AuCs3IBr (#44) was studied in MN15 (remark: doubtful: it includes the strain energy of another functional's geometry), where its alloy formation enthalpy from the Immm parent compounds Cs3AuI2 and Cs3AuBr2 equals 3.519 meV/atom.